First-principles data

Q: What does r2SCAN give for calcium tartrate [C222_1]?
A: The elastic stiffness C11 is 126 GPa, the elastic stiffness C12 is 21.3 GPa, the elastic stiffness C13 is 36.9 GPa, the elastic stiffness C22 is 140 GPa, the elastic stiffness C23 is 32.1 GPa and the elastic stiffness C33 is 65.3 GPa.

Q: What does r2SCAN give for MgAu6Ge2 [C2/m]?
A: The Fermi-level DOS projected onto Au 5d orbitals (per eV per Au atom) is 0.076, the Fermi-level DOS projected onto Ge 4s orbitals (per eV per Ge atom) is 0.073 and the Fermi-level DOS projected onto Ge 4p orbitals (per eV per Ge atom) is 0.40.